Simulation summary

crystal; space group; system; theory; remark; EA [eV]
NaLiSb2Se4 (010); Cm; film 8.6 angstroms in thickness; DFT (LDA); -; 4.7
NaO3Br; P213; (001) surface, 10.0 Å film; DFT (r2SCAN); -; 2.1
TeSeO6; C2; two-dimensional crystal, 2 monolayers; r2SCAN+D4; -; 6.5
BiSb3Se3Te3; Pm; sheet, 2 layers; DFT (LDA); doubtful; 4.6